DFT results

* Nb2IrPt5 (space group I4/mmm), -3% uniaxial strain along [100]: r²SCAN density of states within about 0.2 eV of the Fermi level 0.877 states/eV per atom, energy relative to the unstrained cell 16.36 meV/atom, uniaxial stress, positive in tension -11.92 GPa